Relaxed structures from a DFT study of Co substituting for Ti at the coincidence interface of C54 TiSi2(001) with Ti-terminated TiN(111)

They can include metastable forms and reference structures, such as a clean host or a free molecule. Learned potentials proposed many of the starting structures, and made any amorphous part.

A slab (CoN57Si84Ti117, net moment 9.8 μB), relaxed in r2SCAN with the first 59 atoms held:
259
Lattice="11.873 4.1324 0 2.3153 12.3972 0 0 0 33.44" pbc="T T F"
N 5.993 2.881 12.629
N 10.833 10.036 12.637
N 9.554 12.662 12.638
N 11.152 15.067 12.637
N 1.489 0.721 12.671
N 3.136 3.07 12.661
N 10.489 5.062 12.72
N 7.623 5.269 12.656
N 4.684 5.479 12.679
N 1.853 5.725 12.714
N 12.097 7.457 12.729
N 9.222 7.666 12.7
N 6.315 7.886 12.724
N 3.45 8.088 12.681
N 7.937 10.29 12.687
N 5.061 10.464 12.736
N 2.166 10.709 12.698
N 12.441 12.46 12.67
N 6.671 12.865 12.661
Ti 6.109 4.567 13.722
Ti 10.93 11.698 13.731
Ti 4.564 2.109 13.843
Ti 7.717 6.919 13.849
Ti 9.324 9.356 13.83
Ti 5.141 12.143 13.834
Ti 1.655 2.391 13.873
Ti 8.968 4.285 13.901
Ti 3.227 4.673 13.916
Ti 4.81 7.104 13.888
Ti 1.941 7.447 13.91
Ti 12.232 9.164 13.885
Ti 3.497 9.743 13.884
Ti 8.077 11.992 13.892
Ti 2.341 12.381 13.874
Ti 12.467 14.15 13.855
Ti 9.672 14.332 13.866
Ti 10.572 6.721 13.986
Ti 6.492 9.552 13.988
Si 6.182 6.657 16.047
Si 10.833 9.557 16.049
Si 13.532 13.508 16.039
Si 8.488 13.602 16.032
Si 1.203 1.204 16.094
Si 3.486 2.709 16.054
Si 8.522 5.519 16.061
Si 8.543 10.79 16.062
Si 3.856 11.013 16.078
Si 10.798 15.091 16.07
Ti 6.071 3.892 16.218
Si 3.765 5.577 16.19
Si 1.316 6.602 16.196
Ti 10.915 12.4 16.217
Ti 1.279 3.96 16.28
Ti 10.782 3.991 16.3
Ti 3.899 8.213 16.301
Ti 8.494 8.15 16.286
Ti 6.212 12.269 16.264
Si 6.184 9.599 16.443
Si 10.831 6.714 16.457
Ti 4.488 2.155 6.504
Ti 1.608 2.373 6.51
Ti 8.991 4.333 6.507
Ti 6.106 4.551 6.503
Ti 3.222 4.767 6.507
Ti 10.603 6.722 6.513
Ti 7.722 6.941 6.51
Ti 4.84 7.161 6.512
Ti 1.958 7.377 6.51
Ti 12.215 9.114 6.511
Ti 9.335 9.328 6.511
Ti 6.455 9.549 6.514
Ti 3.575 9.77 6.515
Ti 10.95 11.723 6.502
Ti 8.069 11.939 6.505
Ti 5.189 12.158 6.512
Ti 2.312 12.38 6.511
Ti 12.569 14.12 6.505
Ti 9.687 14.336 6.499
N 2.988 1.429 7.669
N 7.487 3.607 7.662
N 4.602 3.824 7.663
N 1.723 4.041 7.671
N 11.983 5.781 7.675
N 9.105 5.998 7.674
N 6.219 6.217 7.67
N 3.337 6.436 7.67
N 10.717 8.386 7.674
N 7.835 8.604 7.674
N 4.955 8.823 7.676
N 2.077 9.044 7.672
N 12.332 10.782 7.669
N 9.449 10.995 7.667
N 6.569 11.213 7.671
N 3.691 11.435 7.677
N 11.066 13.393 7.661
N 8.183 13.608 7.662
N 12.685 15.787 7.67
Ti 1.488 0.704 8.904
Ti 5.984 2.88 8.884
Ti 3.102 3.097 8.897
Ti 10.485 5.057 8.91
Ti 7.602 5.276 8.893
Ti 4.717 5.49 8.892
Ti 1.841 5.707 8.904
Ti 12.099 7.447 8.909
Ti 9.216 7.665 8.908
Ti 6.334 7.882 8.91
Ti 3.455 8.1 8.91
Ti 10.832 10.054 8.895
Ti 7.947 10.27 8.903
Ti 5.069 10.488 8.909
Ti 2.19 10.711 8.903
Ti 12.447 12.45 8.89
Ti 9.565 12.664 8.885
Ti 6.682 12.879 8.895
Ti 11.183 15.062 8.893
N 4.486 2.15 10.164
N 1.604 2.374 10.187
N 8.989 4.336 10.173
N 6.1 4.553 10.16
N 3.214 4.766 10.177
N 10.604 6.72 10.19
N 7.723 6.94 10.186
N 4.831 7.161 10.185
N 1.955 7.378 10.178
N 12.216 9.111 10.184
N 9.331 9.321 10.183
N 6.448 9.542 10.194
N 3.571 9.765 10.191
N 10.947 11.72 10.165
N 8.058 11.936 10.171
N 5.184 12.153 10.183
N 12.565 14.125 10.173
N 9.678 14.332 10.156
N 14.18 16.515 10.19
Ti 7.493 3.609 11.426
Ti 4.593 3.826 11.432
Ti 6.208 6.224 11.443
Ti 12.336 10.777 11.444
Ti 9.438 10.984 11.431
Ti 11.062 13.396 11.428
Ti 8.186 13.605 11.437
Ti 2.983 1.427 11.451
Ti 1.724 4.044 11.482
Ti 11.985 5.787 11.489
Ti 9.107 5.997 11.475
Ti 3.337 6.426 11.472
Ti 10.723 8.378 11.472
Ti 7.82 8.6 11.484
Ti 4.952 8.828 11.498
Ti 2.057 9.044 11.457
Ti 6.563 11.204 11.478
Ti 3.681 11.435 11.461
Ti 12.684 15.79 11.473
Ti 4.932 1.942 18.237
Ti 12.071 14.344 18.24
Si 7.37 3.343 18.297
Si 2.595 3.358 18.339
Si 4.871 4.682 18.312
Ti 7.312 6.069 18.321
Si 2.54 8.792 18.336
Ti 9.691 10.206 18.316
Si 2.578 11.593 18.321
Si 12.116 11.601 18.311
Si 9.625 12.949 18.293
Si 4.859 12.967 18.3
Si 9.639 4.723 18.39
Ti 2.557 6.071 18.39
Ti 12.093 6.06 18.427
Si 4.992 7.45 18.397
Si 9.688 7.468 18.435
Si 7.314 8.806 18.419
Si 12.009 8.813 18.4
Ti 4.899 10.23 18.396
Si 7.353 11.559 18.358
Si 4.997 3.321 20.447
Si 7.249 12.961 20.44
Si 12.003 12.968 20.442
Si 0.152 0.525 20.514
Ti 2.565 1.948 20.477
Si 2.531 4.679 20.51
Si 7.273 4.662 20.484
Ti 4.947 6.047 20.495
Ti 9.691 6.066 20.543
Si 7.353 7.439 20.51
Si 2.589 7.469 20.492
Si 12.096 7.478 20.527
Si 4.915 8.808 20.479
Si 9.663 8.835 20.52
Ti 2.541 10.209 20.471
Ti 7.321 10.211 20.507
Ti 12.069 10.226 20.497
Si 4.949 11.633 20.473
Si 9.727 11.621 20.46
Ti 9.65 14.344 20.452
Si 12.062 15.722 20.463
Si 6.124 2.628 22.631
Ti 3.773 4.003 22.619
Ti 8.528 4.016 22.62
Si 6.182 5.394 22.644
Si 3.71 6.733 22.582
Ti 6.107 8.122 22.597
Ti 10.873 8.133 22.648
Si 3.766 9.516 22.565
Si 6.063 10.899 22.567
Si 10.82 10.877 22.591
Ti 3.739 12.29 22.599
Ti 8.475 12.281 22.594
Ti 13.227 12.273 22.605
Si 6.137 13.684 22.564
Si 10.885 13.676 22.572
Si 13.19 15.026 22.629
Si 1.357 2.62 22.654
Si 1.402 5.385 22.657
Si 10.94 5.384 22.652
Si 8.468 6.763 22.658
Si 8.52 9.519 22.656
Si 3.792 2.597 24.734
Si 3.733 5.415 24.74
Ti 3.711 8.126 24.675
Si 6.169 9.558 24.661
Si 3.677 10.856 24.659
Ti 6.133 12.29 24.669
Ti 10.86 12.278 24.701
Si 10.867 15.003 24.741
Si 1.471 1.217 24.771
Ti 6.149 4.012 24.846
Ti 10.931 4.007 24.84
Si 8.506 5.398 24.77
Si 10.892 6.742 24.781
Si 1.301 6.772 24.775
Si 6.053 6.799 24.769
Si 10.846 9.549 24.76
Si 8.414 10.909 24.761
Si 8.548 13.647 24.76
Si 13.304 13.645 24.755
Ti 1.375 4.001 24.859
Ti 8.47 8.139 24.852
Co 4.921 10.21 26.398
Ti 4.972 1.798 26.872
Si 7.528 3.145 26.887
Si 2.789 3.207 26.869
Si 4.748 4.801 26.873
Si 9.5 4.785 26.911
Ti 12.152 5.971 26.863
Ti 2.564 6.218 26.879
Ti 7.25 6.171 26.857
Si 9.908 7.363 26.919
Si 7.025 8.944 26.898
Si 2.805 8.991 26.94
Si 11.878 9.013 26.904
Ti 9.543 10.21 26.878
Si 7.04 11.427 26.935
Si 2.816 11.474 26.895
Si 11.938 11.642 26.944
Si 4.942 12.673 26.949
Si 9.775 12.914 26.937
Ti 12.173 14.341 26.87
Si 4.902 7.746 26.956

A slab (N57Si84Ti118, net moment 9.1 μB), relaxed in r2SCAN with the first 59 atoms held:
259
Lattice="11.873 4.1324 0 2.3153 12.3972 0 0 0 33.44" pbc="T T F"
N 5.993 2.881 12.629
N 10.833 10.036 12.637
N 9.554 12.662 12.638
N 11.152 15.067 12.637
N 1.489 0.721 12.671
N 3.136 3.07 12.661
N 10.489 5.062 12.72
N 7.623 5.269 12.656
N 4.684 5.479 12.679
N 1.853 5.725 12.714
N 12.097 7.457 12.729
N 9.222 7.666 12.7
N 6.315 7.886 12.724
N 3.45 8.088 12.681
N 7.937 10.29 12.687
N 5.061 10.464 12.736
N 2.166 10.709 12.698
N 12.441 12.46 12.67
N 6.671 12.865 12.661
Ti 6.109 4.567 13.722
Ti 10.93 11.698 13.731
Ti 4.564 2.109 13.843
Ti 7.717 6.919 13.849
Ti 9.324 9.356 13.83
Ti 5.141 12.143 13.834
Ti 1.655 2.391 13.873
Ti 8.968 4.285 13.901
Ti 3.227 4.673 13.916
Ti 4.81 7.104 13.888
Ti 1.941 7.447 13.91
Ti 12.232 9.164 13.885
Ti 3.497 9.743 13.884
Ti 8.077 11.992 13.892
Ti 2.341 12.381 13.874
Ti 12.467 14.15 13.855
Ti 9.672 14.332 13.866
Ti 10.572 6.721 13.986
Ti 6.492 9.552 13.988
Si 6.182 6.657 16.047
Si 10.833 9.557 16.049
Si 13.532 13.508 16.039
Si 8.488 13.602 16.032
Si 1.203 1.204 16.094
Si 3.486 2.709 16.054
Si 8.522 5.519 16.061
Si 8.543 10.79 16.062
Si 3.856 11.013 16.078
Si 10.798 15.091 16.07
Ti 6.071 3.892 16.218
Si 3.765 5.577 16.19
Si 1.316 6.602 16.196
Ti 10.915 12.4 16.217
Ti 1.279 3.96 16.28
Ti 10.782 3.991 16.3
Ti 3.899 8.213 16.301
Ti 8.494 8.15 16.286
Ti 6.212 12.269 16.264
Si 6.184 9.599 16.443
Si 10.831 6.714 16.457
Ti 4.488 2.155 6.504
Ti 1.608 2.373 6.511
Ti 8.991 4.333 6.507
Ti 6.106 4.551 6.503
Ti 3.222 4.767 6.507
Ti 10.603 6.722 6.513
Ti 7.722 6.941 6.51
Ti 4.84 7.161 6.512
Ti 1.958 7.377 6.51
Ti 12.215 9.114 6.511
Ti 9.335 9.328 6.511
Ti 6.455 9.548 6.514
Ti 3.575 9.77 6.515
Ti 10.95 11.723 6.502
Ti 8.069 11.939 6.505
Ti 5.189 12.158 6.512
Ti 2.312 12.38 6.511
Ti 12.569 14.12 6.505
Ti 9.687 14.336 6.499
N 2.988 1.429 7.669
N 7.487 3.607 7.662
N 4.602 3.824 7.663
N 1.723 4.041 7.671
N 11.983 5.781 7.675
N 9.105 5.998 7.674
N 6.219 6.217 7.67
N 3.337 6.436 7.67
N 10.717 8.386 7.674
N 7.835 8.604 7.674
N 4.955 8.823 7.676
N 2.077 9.044 7.673
N 12.332 10.782 7.669
N 9.449 10.995 7.667
N 6.569 11.213 7.671
N 3.691 11.435 7.677
N 11.066 13.393 7.661
N 8.183 13.608 7.662
N 12.685 15.787 7.67
Ti 1.488 0.704 8.904
Ti 5.984 2.88 8.884
Ti 3.102 3.097 8.897
Ti 10.485 5.057 8.91
Ti 7.602 5.276 8.893
Ti 4.717 5.49 8.892
Ti 1.841 5.707 8.904
Ti 12.099 7.447 8.909
Ti 9.216 7.665 8.908
Ti 6.334 7.882 8.91
Ti 3.455 8.1 8.91
Ti 10.832 10.054 8.895
Ti 7.947 10.27 8.903
Ti 5.069 10.488 8.909
Ti 2.19 10.711 8.903
Ti 12.447 12.45 8.89
Ti 9.564 12.664 8.885
Ti 6.682 12.879 8.895
Ti 11.183 15.062 8.893
N 4.486 2.15 10.164
N 1.604 2.374 10.188
N 8.989 4.336 10.173
N 6.1 4.553 10.16
N 3.214 4.766 10.177
N 10.604 6.72 10.19
N 7.723 6.94 10.186
N 4.831 7.161 10.185
N 1.955 7.378 10.178
N 12.216 9.111 10.184
N 9.33 9.321 10.183
N 6.448 9.542 10.194
N 3.571 9.765 10.191
N 10.947 11.72 10.165
N 8.058 11.936 10.171
N 5.184 12.153 10.183
N 12.565 14.125 10.172
N 9.678 14.332 10.156
N 14.18 16.515 10.19
Ti 7.493 3.609 11.426
Ti 4.593 3.826 11.432
Ti 6.208 6.224 11.443
Ti 12.337 10.777 11.444
Ti 9.438 10.984 11.431
Ti 11.062 13.397 11.428
Ti 8.186 13.605 11.437
Ti 2.983 1.427 11.451
Ti 1.724 4.044 11.482
Ti 11.985 5.787 11.489
Ti 9.107 5.997 11.475
Ti 3.337 6.426 11.472
Ti 10.722 8.378 11.473
Ti 7.82 8.6 11.484
Ti 4.952 8.829 11.498
Ti 2.057 9.044 11.457
Ti 6.563 11.204 11.478
Ti 3.681 11.436 11.461
Ti 12.684 15.79 11.473
Ti 4.932 1.941 18.236
Ti 12.07 14.344 18.238
Si 7.37 3.344 18.293
Si 2.592 3.354 18.337
Si 4.872 4.686 18.309
Ti 7.312 6.073 18.321
Si 2.539 8.794 18.337
Ti 9.691 10.207 18.314
Si 2.579 11.589 18.323
Si 12.117 11.601 18.307
Si 9.622 12.949 18.289
Si 4.858 12.964 18.303
Si 9.64 4.723 18.386
Ti 2.557 6.072 18.389
Ti 12.092 6.055 18.427
Si 4.993 7.455 18.402
Si 9.686 7.469 18.432
Si 7.312 8.809 18.421
Si 12.008 8.812 18.394
Ti 4.901 10.229 18.406
Si 7.354 11.557 18.359
Si 4.995 3.32 20.439
Si 7.247 12.96 20.44
Si 12.005 12.965 20.435
Ti 9.651 14.345 20.444
Si 0.165 0.52 20.517
Ti 2.569 1.946 20.477
Si 2.531 4.679 20.501
Si 7.273 4.664 20.475
Ti 4.941 6.048 20.496
Ti 9.69 6.067 20.535
Si 7.341 7.445 20.513
Si 2.589 7.469 20.492
Si 12.094 7.475 20.518
Si 4.909 8.806 20.499
Si 9.657 8.838 20.513
Ti 2.546 10.206 20.478
Ti 7.313 10.214 20.514
Ti 12.066 10.226 20.489
Si 4.955 11.633 20.494
Si 9.723 11.624 20.454
Si 12.067 15.72 20.455
Si 1.36 2.624 22.641
Si 6.122 2.63 22.61
Ti 3.772 4.003 22.604
Ti 8.529 4.013 22.602
Si 1.402 5.383 22.636
Si 6.178 5.39 22.63
Si 10.943 5.39 22.634
Si 3.709 6.746 22.589
Si 8.463 6.759 22.642
Ti 6.111 8.133 22.625
Ti 10.871 8.137 22.632
Si 3.76 9.526 22.594
Si 8.519 9.52 22.646
Si 6.067 10.89 22.596
Si 10.819 10.882 22.579
Ti 3.733 12.28 22.629
Ti 8.475 12.278 22.592
Ti 13.225 12.277 22.601
Si 6.138 13.672 22.572
Si 10.884 13.67 22.559
Si 13.19 15.025 22.616
Si 3.794 2.605 24.72
Si 3.731 5.408 24.724
Si 8.53 5.393 24.748
Ti 3.722 8.128 24.719
Si 6.12 9.561 24.737
Si 10.842 9.56 24.733
Si 3.721 10.854 24.736
Ti 6.119 12.289 24.713
Ti 10.858 12.278 24.698
Si 8.55 13.652 24.74
Si 13.291 13.659 24.749
Si 10.868 14.991 24.712
Si 1.468 1.247 24.771
Ti 1.375 4.004 24.838
Ti 6.15 4.011 24.826
Ti 10.918 4.013 24.805
Si 10.871 6.744 24.76
Si 1.296 6.769 24.753
Si 6.056 6.767 24.767
Ti 8.481 8.131 24.824
Si 8.422 10.897 24.756
Ti 7.268 6.07 26.844
Ti 5.062 1.966 26.854
Si 2.786 3.194 26.865
Si 7.541 3.194 26.854
Si 4.751 4.82 26.869
Si 9.55 4.763 26.896
Ti 2.47 6.052 26.858
Ti 12.14 6.075 26.855
Si 9.864 7.376 26.905
Si 4.877 7.486 26.923
Si 2.559 8.758 26.893
Si 7.117 8.847 26.855
Si 11.86 8.963 26.874
Ti 4.915 10.206 26.915
Ti 9.591 10.199 26.882
Si 2.712 11.576 26.85
Si 7.267 11.662 26.898
Si 11.972 11.658 26.916
Si 4.975 12.92 26.926
Si 9.737 12.895 26.91
Ti 12.117 14.35 26.875

A slab (CoN57Si84Ti117, net moment 9.8 μB), relaxed in r2SCAN with the first 59 atoms held:
259
Lattice="11.873 4.1324 0 2.3153 12.3972 0 0 0 33.44" pbc="T T F"
N 5.993 2.881 12.629
N 10.833 10.036 12.637
N 9.554 12.662 12.638
N 11.152 15.067 12.637
N 1.489 0.721 12.671
N 3.136 3.07 12.661
N 10.489 5.062 12.72
N 7.623 5.269 12.656
N 4.684 5.479 12.679
N 1.853 5.725 12.714
N 12.097 7.457 12.729
N 9.222 7.666 12.7
N 6.315 7.886 12.724
N 3.45 8.088 12.681
N 7.937 10.29 12.687
N 5.061 10.464 12.736
N 2.166 10.709 12.698
N 12.441 12.46 12.67
N 6.671 12.865 12.661
Ti 6.109 4.567 13.722
Ti 10.93 11.698 13.731
Ti 4.564 2.109 13.843
Ti 7.717 6.919 13.849
Ti 9.324 9.356 13.83
Ti 5.141 12.143 13.834
Ti 1.655 2.391 13.873
Ti 8.968 4.285 13.901
Ti 3.227 4.673 13.916
Ti 4.81 7.104 13.888
Ti 1.941 7.447 13.91
Ti 12.232 9.164 13.885
Ti 3.497 9.743 13.884
Ti 8.077 11.992 13.892
Ti 2.341 12.381 13.874
Ti 12.467 14.15 13.855
Ti 9.672 14.332 13.866
Ti 10.572 6.721 13.986
Ti 6.492 9.552 13.988
Si 6.182 6.657 16.047
Si 10.833 9.557 16.049
Si 13.532 13.508 16.039
Si 8.488 13.602 16.032
Si 1.203 1.204 16.094
Si 3.486 2.709 16.054
Si 8.522 5.519 16.061
Si 8.543 10.79 16.062
Si 3.856 11.013 16.078
Si 10.798 15.091 16.07
Ti 6.071 3.892 16.218
Si 3.765 5.577 16.19
Si 1.316 6.602 16.196
Ti 10.915 12.4 16.217
Ti 1.279 3.96 16.28
Ti 10.782 3.991 16.3
Ti 3.899 8.213 16.301
Ti 8.494 8.15 16.286
Ti 6.212 12.269 16.264
Si 6.184 9.599 16.443
Si 10.831 6.714 16.457
Ti 4.488 2.155 6.504
Ti 1.608 2.373 6.51
Ti 8.99 4.333 6.507
Ti 6.106 4.551 6.503
Ti 3.222 4.767 6.507
Ti 10.603 6.722 6.513
Ti 7.722 6.941 6.51
Ti 4.84 7.161 6.512
Ti 1.958 7.377 6.51
Ti 12.215 9.114 6.511
Ti 9.335 9.328 6.511
Ti 6.455 9.548 6.514
Ti 3.575 9.77 6.515
Ti 10.95 11.723 6.502
Ti 8.069 11.939 6.505
Ti 5.189 12.158 6.512
Ti 2.312 12.38 6.511
Ti 12.569 14.12 6.505
Ti 9.687 14.336 6.499
N 2.988 1.429 7.669
N 7.487 3.607 7.662
N 4.602 3.824 7.663
N 1.723 4.041 7.671
N 11.983 5.781 7.675
N 9.105 5.998 7.674
N 6.219 6.217 7.67
N 3.337 6.436 7.67
N 10.717 8.386 7.674
N 7.835 8.604 7.674
N 4.955 8.823 7.676
N 2.077 9.044 7.672
N 12.332 10.782 7.669
N 9.449 10.995 7.667
N 6.569 11.213 7.671
N 3.691 11.435 7.677
N 11.066 13.393 7.661
N 8.183 13.608 7.662
N 12.685 15.787 7.67
Ti 1.488 0.704 8.904
Ti 5.984 2.88 8.884
Ti 3.102 3.097 8.897
Ti 10.485 5.057 8.91
Ti 7.602 5.276 8.893
Ti 4.717 5.49 8.892
Ti 1.841 5.707 8.904
Ti 12.099 7.447 8.909
Ti 9.216 7.665 8.908
Ti 6.334 7.882 8.91
Ti 3.455 8.1 8.91
Ti 10.832 10.054 8.895
Ti 7.947 10.27 8.903
Ti 5.069 10.488 8.909
Ti 2.19 10.711 8.903
Ti 12.447 12.45 8.89
Ti 9.565 12.664 8.885
Ti 6.682 12.879 8.895
Ti 11.183 15.062 8.893
N 4.486 2.15 10.164
N 1.604 2.374 10.187
N 8.989 4.336 10.173
N 6.1 4.553 10.16
N 3.214 4.766 10.177
N 10.604 6.72 10.19
N 7.723 6.94 10.186
N 4.831 7.16 10.185
N 1.955 7.378 10.178
N 12.216 9.111 10.184
N 9.331 9.321 10.183
N 6.448 9.542 10.195
N 3.571 9.765 10.191
N 10.947 11.72 10.165
N 8.059 11.936 10.171
N 5.184 12.152 10.183
N 12.565 14.125 10.172
N 9.678 14.332 10.156
N 14.18 16.515 10.19
Ti 7.493 3.609 11.426
Ti 4.593 3.826 11.432
Ti 6.208 6.224 11.443
Ti 12.336 10.777 11.444
Ti 9.438 10.984 11.431
Ti 11.062 13.397 11.428
Ti 8.186 13.605 11.437
Ti 2.983 1.427 11.451
Ti 1.724 4.044 11.482
Ti 11.985 5.787 11.489
Ti 9.107 5.997 11.475
Ti 3.337 6.426 11.472
Ti 10.722 8.378 11.473
Ti 7.82 8.6 11.484
Ti 4.952 8.828 11.498
Ti 2.057 9.044 11.457
Ti 6.563 11.204 11.478
Ti 3.681 11.436 11.461
Ti 12.684 15.79 11.473
Ti 4.928 1.935 18.238
Ti 12.07 14.348 18.239
Si 2.587 3.346 18.332
Si 7.369 3.34 18.299
Si 4.873 4.682 18.305
Ti 7.31 6.073 18.322
Si 2.543 8.804 18.335
Ti 9.696 10.211 18.317
Si 2.581 11.593 18.33
Si 12.121 11.61 18.305
Si 4.852 12.957 18.309
Si 9.619 12.951 18.296
Si 9.637 4.719 18.389
Ti 2.559 6.075 18.375
Ti 12.088 6.052 18.427
Si 4.993 7.461 18.402
Si 9.684 7.47 18.432
Si 7.317 8.816 18.426
Si 12.012 8.813 18.39
Ti 4.906 10.233 18.411
Si 7.359 11.562 18.368
Si 5.004 3.312 20.436
Si 11.992 12.974 20.441
Si 0.162 0.519 20.528
Ti 2.583 1.938 20.477
Si 2.542 4.679 20.465
Si 7.28 4.66 20.477
Ti 4.947 6.046 20.484
Ti 9.696 6.063 20.535
Si 7.341 7.445 20.512
Si 2.583 7.471 20.466
Si 12.087 7.476 20.506
Si 4.909 8.81 20.505
Si 9.654 8.842 20.512
Ti 2.541 10.209 20.484
Ti 7.301 10.222 20.527
Ti 12.051 10.237 20.478
Si 4.962 11.632 20.52
Si 9.718 11.628 20.47
Si 7.24 12.957 20.463
Ti 9.655 14.341 20.461
Si 12.069 15.721 20.471
Si 1.354 2.596 22.587
Si 6.109 2.627 22.607
Ti 3.755 3.986 22.57
Ti 8.519 4 22.62
Si 1.408 5.381 22.556
Si 6.17 5.387 22.634
Si 8.468 6.744 22.624
Si 3.716 6.773 22.558
Ti 6.123 8.147 22.631
Ti 10.874 8.138 22.63
Si 8.528 9.541 22.621
Si 3.771 9.554 22.59
Si 10.827 10.898 22.629
Ti 8.477 12.285 22.614
Ti 13.243 12.298 22.571
Si 6.136 13.663 22.635
Si 10.886 13.657 22.608
Si 13.179 15.019 22.64
Si 10.925 5.386 22.675
Si 6.071 10.897 22.671
Ti 3.721 12.273 22.651
Si 3.804 5.417 24.642
Si 1.321 6.733 24.642
Ti 1.349 4.001 24.673
Ti 8.5 8.143 24.733
Ti 3.776 8.151 24.677
Si 8.47 13.674 24.75
Si 1.374 1.295 24.755
Si 3.692 2.672 24.752
Ti 6.11 4.003 24.826
Si 8.486 5.404 24.758
Si 6.054 6.763 24.771
Si 10.813 6.769 24.796
Si 6.187 9.515 24.797
Si 10.944 9.522 24.768
Si 3.753 10.859 24.758
Si 8.51 10.882 24.753
Ti 10.887 12.28 24.825
Si 13.303 13.61 24.754
Si 10.843 15.008 24.754
Ti 10.892 3.997 24.861
Ti 6.105 12.289 24.858
Co 2.561 6.072 26.385
Ti 4.893 2.046 26.842
Ti 12.103 14.233 26.845
Si 7.541 3.229 26.898
Si 2.546 3.616 26.945
Si 4.67 4.809 26.881
Si 9.516 4.872 26.901
Ti 7.185 6.073 26.883
Ti 12.082 6.221 26.899
Si 4.673 7.289 26.947
Si 12.316 8.99 26.939
Ti 4.919 10.056 26.898
Ti 9.813 10.222 26.88
Si 7.482 11.421 26.896
Si 2.734 11.466 26.886
Si 12.324 11.47 26.882
Si 4.695 13.061 26.883
Si 9.456 13.058 26.895
Si 9.596 7.509 26.96
Si 2.575 8.53 26.95
Si 7.416 8.783 26.963
